We ran HSEsol on Ti4Mn4Co4Sn3Ge (P-43m) (remark: doubtful: it includes the strain energy of another functional's geometry) and found that its enthalpy of mixing ΔH_mix from the F-43m end members TiMnCoGe and TiMnCoSn is 14.72 meV per atom.